Computed values

compound	symmetry	system	theory	remark	step-step interaction coefficient A (energy per unit length A/w², terrace width w) [meV Å]
Mo	#229	[-111] step on the (211) surface, not reconstructed, height of one monolayer	LDA on rescaled PBEsol geometries	not checked against measurements; not resolved from the numerical error	-295